Calculations on InTaO4 (indium tantalum oxide) in No. 216 with HSE06 yield a wavenumber of the lowest-lying optical phonon at the Brillouin zone centre (negative if imaginary) of 36.07 cm-1.
With HSEsol, we obtain for rock-salt ScS in Fm-3m (+3.6% uniaxial strain along [110]) a wavenumber of the lowest-lying optical phonon at the Brillouin zone centre (negative if imaginary) of 325.8 cm-1.
With PET-MAD-S 1.6 (machine-learned potential), we obtain for intermetallic SrMgAg5 in No. 119 a wavenumber of the lowest-lying optical phonon at the Brillouin zone centre (negative if imaginary) of 67.91 cm-1.
Calculations on intermetallic VFe2Ni in No. 123 (pressurized to 2.5 GPa) with PBEsol (remark: doubtful) yield a wavenumber of the lowest-lying optical phonon at the Brillouin zone centre (negative if imaginary) of 220.3 cm-1.
Calculations on zinc-blende InN (-0.8% (001) biaxial strain) with PET-OMat-S+D3(BJ) (machine-learned potential) yield a wavenumber of the lowest-lying optical phonon at the Brillouin zone centre (negative if imaginary) of 450.6 cm-1.
With r2SCAN, we obtain for intermetallic Zr3CuZn2 in No. 123 a wavenumber of the lowest-lying optical phonon at the Brillouin zone centre (negative if imaginary) of 93.48 cm-1.
With PBEsol, we obtain for LaYGa2Ge2 in P-3m1 a wavenumber of the lowest-lying optical phonon at the Brillouin zone centre (negative if imaginary) of -49.54 cm-1.
Calculations on Cu2AlBS4 in I-4 (-0.8% biaxial strain in the (001) plane) with HISS yield a wavenumber of the lowest-lying optical phonon at the Brillouin zone centre (negative if imaginary) of 92.89 cm-1.
Calculations on intermetallic Ca2AuPd in No. 225 with r2SCAN yield a wavenumber of the lowest-lying optical phonon at the Brillouin zone centre (negative if imaginary) of 54.65 cm-1.
Calculations on galena (PbS) in No. 225 (under uniaxial strain of +1% in the [110] direction, other dimensions fixed) with MACE-MPA-0 (machine-learned potential) yield a wavenumber of the lowest-lying optical phonon at the Brillouin zone centre (negative if imaginary) of -31.03 cm-1.
Calculations on TlRb5C2O6F2 in No. 6 with PBEsol yield a wavenumber of the lowest-lying optical phonon at the Brillouin zone centre (negative if imaginary) of -62.70 cm-1, a relative permittivity εr (electronic contribution, averaged over directions) of 2.700 and a mean long-wavelength refractive index of 1.643.
With PBEsol, we obtain for Ti2Ru3IrAl2 in I-4m2 a wavenumber of the lowest-lying optical phonon at the Brillouin zone centre (negative if imaginary) of 141.9 cm-1, a phonon-limited basal-plane resistivity at 300 K of 18.55 μΩ cm, a c-axis ρe-ph at 300 K of 12.53 μΩ cm, an EPC constant λ of 0.238 and an electron MFP at 300 K of 9.678 nm.
Calculations on intermetallic Ta4Pd5Au in No. 65 with PET-OMat-S (machine-learned potential) yield a wavenumber of the lowest-lying optical phonon at the Brillouin zone centre (negative if imaginary) of 69.37 cm-1.
Calculations on B3AlP2Sb2 in No. 156 with HSE06 yield a wavenumber of the lowest-lying optical phonon at the Brillouin zone centre (negative if imaginary) of 78.71 cm-1.
With PET-OMat-S (machine-learned potential), we obtain for HgMg3Se2Te2 in No. 156 a wavenumber of the lowest-lying optical phonon at the Brillouin zone centre (negative if imaginary) of 21.87 cm-1.
Calculations on Sn4CGe3 in No. 38 with PBEsol yield a wavenumber of the lowest-lying optical phonon at the Brillouin zone centre (negative if imaginary) of 24.17 cm-1.
Calculations on PbCdCu2STe3 in No. 8 with SevenNet-0 (machine-learned potential) yield a wavenumber of the lowest-lying optical phonon at the Brillouin zone centre (negative if imaginary) of 30.86 cm-1.
With AM05+U, we obtain for Gd3ScO (gadolinium scandium oxide) in No. 221 (remark: not the ground state) a wavenumber of the lowest-lying optical phonon at the Brillouin zone centre (negative if imaginary) of 104.3 cm-1.
Calculations on ScAl2N3 (scandium aluminum nitride) in No. 119 (pressurized to 2.5 GPa) with PET-OMAD-S (machine-learned potential) yield a wavenumber of the lowest-lying optical phonon at the Brillouin zone centre (negative if imaginary) of 209.2 cm-1, an average lattice thermal conductivity at 300 K of 104.4 W/mK, a lattice thermal conductivity κ⊥ (normal to c) at 300 K of 128.6 W/mK and an isotopically pure lattice thermal conductivity κ_pure at 300 K, averaged over x, y and z of 104.5 W/mK.
With PBEsol, we obtain for BeSrSbH in No. 156 a wavenumber of the lowest-lying optical phonon at the Brillouin zone centre (negative if imaginary) of 125.5 cm-1, a relative permittivity εr (electronic contribution, averaged over directions) of 9.953, a mean long-wavelength refractive index of 3.155 and a birefringence n∥ − n⊥ relative to the optic axis of -0.319.
With MACE-MPA-0 (machine-learned potential), we obtain for intermetallic ZrV3Ru4 in No. 123 a wavenumber of the lowest-lying optical phonon at the Brillouin zone centre (negative if imaginary) of 89.44 cm-1.
With optB88-vdW, we obtain for ZnSbP in No. 156 (lattice fixed to that of HgSbP) a wavenumber of the lowest-lying optical phonon at the Brillouin zone centre (negative if imaginary) of 95.00 cm-1.
Calculations on intermetallic Mg2Pb3 in No. 166 with PBEsol yield a wavenumber of the lowest-lying optical phonon at the Brillouin zone centre (negative if imaginary) of 15.90 cm-1.
Calculations on GaIn4P3As2 in No. 160 (uniaxially strained by -1.5% along [11-20]) with r2SCAN yield a wavenumber of the lowest-lying optical phonon at the Brillouin zone centre (negative if imaginary) of 34.61 cm-1.